Task: estimate the r²SCAN+rVV10 result for Sc4NiIn3 in P4/mmm.
Answer: mean density of states in a window of roughly ±0.4 eV centred on E_F 0.530 states/eV per atom, spin polarisation near the Fermi level 21.46 % and largest local magnetic moment (spin contribution) 0.431 μ_B

Task: estimate the r²SCAN+SOC result for a magnesium-for-silver substitution in AlCu5AgPt in R3m (on 1 of 4 sublattice sites).
Answer: mean density of states in a window of roughly ±0.4 eV centred on E_F 0.336 states/eV per atom

Task: estimate the r²SCAN result for a lead-for-bismuth substitution (next to 4 Au and 6 Sb) in In3Au4Sb3Bi2 in Cm (on 1 of 6 sublattice sites).
Answer: mean density of states in a window of roughly ±0.4 eV centred on E_F 0.355 states/eV per atom

Q: What does r²SCAN give for a zirconium-for-niobium substitution in NbTaCr2C4 in R-3m (on 1 of 4 sublattice sites)?
A: The mean density of states in a window of roughly ±0.4 eV centred on E_F is 0.357 states/eV per atom, the spin polarisation near the Fermi level is 30.58 % and the largest local magnetic moment (spin contribution) is 2.303 μ_B.

Q: What does rev-vdW-DF2 give for an aluminum-for-indium substitution in InNi3N in Pm-3m (on 1 of 8 sublattice sites)?
A: The mean density of states in a window of roughly ±0.4 eV centred on E_F is 0.442 states/eV per atom.

Q: What does BEEF-vdW give for a strontium-for-barium substitution in Zn2Rh2Ba in I4/mmm (on 1 of 5 sublattice sites)?
A: The mean density of states in a window of roughly ±0.4 eV centred on E_F is 0.534 states/eV per atom.

Task: estimate the HSE result for a neutral Nb vacancy (site 2 of 5) in Nb12Al3Sn in Pmmm (32-atom cell).
Answer: mean density of states in a window of roughly ±0.4 eV centred on E_F 0.851 states/eV per atom

Task: estimate the r²SCAN+D3(BJ)-ATM+SOC result for Au substituting for Pd in Zr2PdAl3 in P63/mmc (1 in 6).
Answer: mean density of states in a window of roughly ±0.4 eV centred on E_F 0.785 states/eV per atom

Task: estimate the HSE12s result for WV3Zr2 in R-3m.
Answer: mean density of states in a window of roughly ±0.4 eV centred on E_F 1.224 states/eV per atom

Q: What does GGA-PBEsol give for Co7Ge3Si in P3m1?
A: The mean density of states in a window of roughly ±0.4 eV centred on E_F is 1.170 states/eV per atom, the spin polarisation near the Fermi level is -23.34 % and the largest local magnetic moment (spin contribution) is 0.968 μ_B.

Q: What does r²SCAN+D3(BJ)+SOC give for neutral indium on the zinc site in InZn3Ag3 in P63/m (28-atom simulation cell)?
A: The mean density of states in a window of roughly ±0.4 eV centred on E_F is 0.221 states/eV per atom.

Q: What does HSE12s give for a rhenium-for-palladium substitution in CsCl-type CuPd (on 1 of 16 sublattice sites) (remark: doubtful: a missing or small moment may come from starting with too little spin, or none)?
A: The mean density of states in a window of roughly ±0.4 eV centred on E_F is 0.355 states/eV per atom.

Task: estimate the optB86b-vdW result for Ag substituting for Cu (site 1 of 2) in Cu3Si in Pmmn (1 in 24).
Answer: mean density of states in a window of roughly ±0.4 eV centred on E_F 0.261 states/eV per atom

Task: estimate the DFT-LDA result for a neutral Zn vacancy (site 3 of 3) in Ca2Zn4InGa3 in P-4m2 (30-atom cell).
Answer: mean density of states in a window of roughly ±0.4 eV centred on E_F 0.376 states/eV per atom

Task: estimate the r²SCAN+D3(BJ) result for a neutral ruthenium vacancy in AlRu2Ta3 in P4/mmm (24-atom simulation cell).
Answer: mean density of states in a window of roughly ±0.4 eV centred on E_F 0.673 states/eV per atom

Task: estimate the BEEF-vdW result for a neutral N vacancy (site 3 of 4) in V2W3CN4 in P3m1 (40-atom cell).
Answer: mean density of states in a window of roughly ±0.4 eV centred on E_F 0.286 states/eV per atom

Q: What does r²SCAN give for a neutral aluminum interstitial in Al7AgLa2 in P-4m2 (30-atom simulation cell)?
A: The mean density of states in a window of roughly ±0.4 eV centred on E_F is 0.413 states/eV per atom.

Task: estimate the optB88-vdW result for CaLaAg4Si4 in P4/mmm.
Answer: mean density of states in a window of roughly ±0.4 eV centred on E_F 0.287 states/eV per atom

Q: What does HSE03 give for a neutral Au vacancy in Mg4Sc5Au in P4/mmm (40-atom cell)?
A: The mean density of states in a window of roughly ±0.4 eV centred on E_F is 0.783 states/eV per atom.

Q: What does HSE give for a neutral copper vacancy (next to 10 Cu and 2 Zn) in ZnCu7 in Fm-3m (32-atom simulation cell)?
A: The mean density of states in a window of roughly ±0.4 eV centred on E_F is 0.231 states/eV per atom.

Task: estimate the DFT-LDA result for a cadmium-for-tin substitution (9-fold site) in Sn3In2Ba3 in Cmcm (16.7% Cd substitution).
Answer: mean density of states in a window of roughly ±0.4 eV centred on E_F 0.472 states/eV per atom

Task: estimate the SCAN+rVV10 result for Al5W in P6322.
Answer: mean density of states in a window of roughly ±0.4 eV centred on E_F 0.195 states/eV per atom

Q: What does r²SCAN give for InPt4La2Si3 in C222?
A: The mean density of states in a window of roughly ±0.4 eV centred on E_F is 0.488 states/eV per atom.

Q: What does r²SCAN+rVV10+SOC give for AgPt2Mo9 in P2/m?
A: The mean density of states in a window of roughly ±0.4 eV centred on E_F is 0.748 states/eV per atom.

Q: What does r²SCAN give for a chromium-for-aluminum substitution in AlPt3 in I4/mcm (on 1 of 8 sublattice sites)?
A: The mean density of states in a window of roughly ±0.4 eV centred on E_F is 0.612 states/eV per atom, the spin polarisation near the Fermi level is 15.78 % and the largest local magnetic moment (spin contribution) is 3.005 μ_B.

Task: estimate the mBEEF result for neutral chromium on the tin site in Fe2CrCSn in P4/mmm (30-atom simulation cell).
Answer: mean density of states in a window of roughly ±0.4 eV centred on E_F 0.726 states/eV per atom, spin polarisation near the Fermi level -17.44 %, total magnetic moment per cell 43.13 μ_B and largest local magnetic moment (spin contribution) 2.970 μ_B

Q: What does rVV10 give for a phosphorus-for-selenium substitution (site 1 of 5) in W2Nb2S3Se5 in Pm (on 1 of 10 sublattice sites)?
A: The mean density of states in a window of roughly ±0.4 eV centred on E_F is 0.492 states/eV per atom.

Q: What does r²SCAN-L give for a neutral vanadium vacancy in V4TaZr in F-43m (24-atom simulation cell)?
A: The mean density of states in a window of roughly ±0.4 eV centred on E_F is 1.495 states/eV per atom.

Task: estimate the optPBE-vdW result for Au13Pt2 in P-1.
Answer: mean density of states in a window of roughly ±0.4 eV centred on E_F 0.315 states/eV per atom

Task: estimate the r²SCAN result for Sc8P3Te3S in R-3m.
Answer: mean density of states in a window of roughly ±0.4 eV centred on E_F 0.495 states/eV per atom

Task: estimate the TM result for GaPd7Ca2P3 in I-4m2.
Answer: mean density of states in a window of roughly ±0.4 eV centred on E_F 0.410 states/eV per atom

Task: estimate the HSE result for a neutral silver vacancy (site 2 of 3) in SnAg4Sr2Ge3 in P-4m2 (30-atom simulation cell).
Answer: mean density of states in a window of roughly ±0.4 eV centred on E_F 0.403 states/eV per atom